First-principles data

According to r2SCAN meta-GGA, F4KTlZn (No. 107) has a m*_DOS (electrons) of 3.2 m_0, an effective density of states in the conduction band at room temperature of 1.5e+20 cm⁻³, an energy separation between the two lowest conduction bands of 1.57 eV, an effective mass (holes) of 1.6 m_0, a density of states effective mass of holes of 5.8 m_0 and a valence-band effective DOS at room temperature of 3.5e+20 cm⁻³. At the r²SCAN+rVV10 level, Cs2S3Zn2 (No. 12) shows a m*_DOS (electrons) of 0.31 m_0, an effective density of states in the conduction band at room temperature of 4.4e+18 cm⁻³, an energy separation between the two lowest conduction bands of 0.73 eV, an effective mass (holes) of 1.6 m_0, a density of states effective mass of holes of 3.6 m_0 and a valence-band effective DOS at room temperature of 1.7e+20 cm⁻³.